Simulation summary

Task: estimate the r2SCAN result for rhombohedral Y$_{4}$Ti$_{3}$SnO$_{14}$ [R$\bar{3}$m, #166].
Answer: ratio of bulk modulus to shear modulus 1.84, longitudinal acoustic velocity 8.03 km s⁻¹, transverse sound velocity 4.51 km s⁻¹, v$_{m}$ 5.02 km s⁻¹, θ$_{Debye}$ 653 K and minimum lattice thermal conductivity 1.8 W/mK

Q: What does r2SCAN give for tetragonal Cr$_{3}$Rh$_{4}$Ge [I4/mmm, #139] (remark: metallic, and in good metals electrons carry most of the heat)?
A: The ratio of bulk modulus to shear modulus is 2.00, the longitudinal acoustic velocity is 5.81 km s⁻¹, the transverse sound velocity is 3.19 km s⁻¹, the v$_{m}$ is 3.55 km s⁻¹, the θ$_{Debye}$ is 443 K and the minimum lattice thermal conductivity is 1.2 W/mK.

Q: What does r2SCAN give for rhombohedral Y$_{2}$Ni$_{3}$Si [R$\bar{3}$m, #166] (remark: metallic, and in good metals electrons carry most of the heat)?
A: The ratio of bulk modulus to shear modulus is 2.12, the longitudinal acoustic velocity is 5.50 km s⁻¹, the transverse sound velocity is 2.96 km s⁻¹, the v$_{m}$ is 3.31 km s⁻¹, the θ$_{Debye}$ is 395 K and the minimum lattice thermal conductivity is 1.0 W/mK.

Task: estimate the r2SCAN result for orthorhombic Hf$_{3}$Ir$_{2}$Zn [Cmmm, #65] (remark: metallic, and in good metals electrons carry most of the heat).
Answer: ratio of bulk modulus to shear modulus 2.99, longitudinal acoustic velocity 4.11 km s⁻¹, transverse sound velocity 1.98 km s⁻¹, v$_{m}$ 2.22 km s⁻¹, θ$_{Debye}$ 255 K and minimum lattice thermal conductivity 0.67 W/mK

Task: estimate the r2SCAN result for monoclinic Zr$_{3}$O$_{3}$N$_{2}$ [Cm, #8].
Answer: ratio of bulk modulus to shear modulus 2.53, longitudinal acoustic velocity 7.45 km s⁻¹, transverse sound velocity 3.79 km s⁻¹, v$_{m}$ 4.25 km s⁻¹, θ$_{Debye}$ 520 K and minimum lattice thermal conductivity 1.4 W/mK

Q: What does r2SCAN+rVV10 give for Cd2SnGeAs4 [I-42m]?
A: The ratio of bulk modulus to shear modulus is 2.34, the longitudinal acoustic velocity is 4.10 km s⁻¹, the transverse sound velocity is 2.14 km s⁻¹, the v$_{m}$ is 2.39 km s⁻¹, the θ$_{Debye}$ is 239 K and the minimum lattice thermal conductivity is 0.53 W/mK.

Task: estimate the r2SCAN+rVV10 result for triclinic C$_{8}$H$_{12}$F$_{6}$N$_{4}$O$_{6}$S$_{2}$Zn [P$\bar{1}$, #2].
Answer: ratio of bulk modulus to shear modulus 2.27, longitudinal acoustic velocity 3.01 km s⁻¹, transverse sound velocity 1.59 km s⁻¹, v$_{m}$ 1.77 km s⁻¹, θ$_{Debye}$ 240 K and minimum lattice thermal conductivity 0.71 W/mK

Q: What does r2SCAN give for orthorhombic La$_{2}$PdSn$_{6}$ [Amm2, #38] (remark: metallic, and in good metals electrons carry most of the heat)?
A: The ratio of bulk modulus to shear modulus is 1.67, the longitudinal acoustic velocity is 3.97 km s⁻¹, the transverse sound velocity is 2.29 km s⁻¹, the v$_{m}$ is 2.54 km s⁻¹, the θ$_{Debye}$ is 251 K and the minimum lattice thermal conductivity is 0.52 W/mK.

Task: estimate the r2SCAN result for cubic Nb$_{4}$Ni$_{2}$C [Fd$\bar{3}$m, #227] (remark: metallic, and in good metals electrons carry most of the heat).
Answer: ratio of bulk modulus to shear modulus 2.26, longitudinal acoustic velocity 6.45 km s⁻¹, transverse sound velocity 3.40 km s⁻¹, v$_{m}$ 3.80 km s⁻¹, θ$_{Debye}$ 468 K and minimum lattice thermal conductivity 1.3 W/mK

Q: What does r2SCAN give for CaCoGe3 [I4mm] (remark: metallic, and in good metals electrons carry most of the heat)?
A: The ratio of bulk modulus to shear modulus is 2.25, the longitudinal acoustic velocity is 4.98 km s⁻¹, the transverse sound velocity is 2.63 km s⁻¹, the v$_{m}$ is 2.94 km s⁻¹, the θ$_{Debye}$ is 335 K and the minimum lattice thermal conductivity is 0.83 W/mK.

Q: What does r2SCAN+rVV10 give for trigonal Y$_{3}$Zr$_{2}$N$_{4}$ [P$\bar{3}$m1, #164] (remark: metallic, and in good metals electrons carry most of the heat)?
A: The ratio of bulk modulus to shear modulus is 2.00, the longitudinal acoustic velocity is 6.44 km s⁻¹, the transverse sound velocity is 3.53 km s⁻¹, the v$_{m}$ is 3.93 km s⁻¹, the θ$_{Debye}$ is 474 K and the minimum lattice thermal conductivity is 1.2 W/mK.

Q: What does r2SCAN+rVV10 give for cubic Rb$_{2}$SBr$_{6}$ [Fm$\bar{3}$m, #225]?
A: The ratio of bulk modulus to shear modulus is 1.84, the longitudinal acoustic velocity is 2.77 km s⁻¹, the transverse sound velocity is 1.56 km s⁻¹, the v$_{m}$ is 1.73 km s⁻¹, the θ$_{Debye}$ is 165 K and the minimum lattice thermal conductivity is 0.33 W/mK.